formula  case  theory  ²⁷Al quadrupolar coupling constant [MHz]  N↑ − N↓ in the atom's Voronoi cell [electrons]
w-AlN  O_N–B_Al complex, charge 0, spin 1/2, about Cs symmetry, nucleus: Al with 4 N at 1.89 to 1.92 Å, 3.11 Å from the atom with the most spin, mean of 2 alike  DD-PBE0 on HSE06 geometries  1.86  0.013